Calculated properties

formula	space group	case	method	remark	surface energy [J/m2]	measured
Ni5IrGa2(021) slab	Pbam, no. 55	-	DFT (r2SCAN)	-	2.04	-
rhombohedral Bi	R-3m	(02-21) surface	DFT (r2SCAN)	perhaps lowered by a distortion	0.29	Bi (phase not stated): mean surface energy 0.521 J/m² (512 K, in vacuum or argon)
PdIn31Te16Se32(11-1) slab	P1, no. 1	-	r2SCAN+rVV10	-	0.42	-
AuScS2(01-12) slab	R-3m, no. 166	-	r2SCAN+rVV10	-	0.58	-